{"formula": "clean W(110) vs. a-Si3N4 bearing 4.3 NH2/nm² and 4.3 NH/nm²", "case": "initial uptake of triethylaluminium with no inhibitor, precursor at 10 Pa", "xc": "transition-state theory on r2SCAN+rVV10 (no better than guessing on published processes)", "remark": "this method missed its lab check on sticking probabilities; first steps on ideal surfaces, not a film's selectivity; one patch of a glass that a learned potential made; the slab has a lower form; this approach missed its lab check on selectivity; uptake on W(110) may be too high", "log10 of the ratio of the uptake rate on W(110) to that on Si3N4 at 150 °C": 0.0, "log10 of the ratio of the uptake rate on W(110) to that on Si3N4 at 250 °C": 0.1, "log10 of the ratio of the uptake rate on W(110) to that on Si3N4 at 350 °C": 0.6}